Computed values

optB88-vdW gives Cd1 Li1 Rb1 S1 Se1 (space group #20) (remark: doubtful: it includes the strain energy of another functional's geometry) an enthalpy of mixing ΔH<sub>mix</sub> from the I-4m2 end members RbLiCdS<sub>2</sub> and RbLiCdSe<sub>2</sub> of 3.312 meV per atom.